DFT results

Q: What does DFT-r2SCAN give for Sm₂Pd₂Cd intermetallic (P4/mbm)?
A: The resistivity rise at 300 K is 0.34 % per K, the resistivity at 77 K is 9.0 μΩ cm, the resistivity of 8nm wire along best of three axes at 300 K is 50 μΩ cm, the current weighted mean free path at 300 K is 4.6 nm, the Drude lifetime at 300 K is 8.1 fs and the electronic thermal conductivity by Wiedemann Franz at 300 K is 17 W/(m K).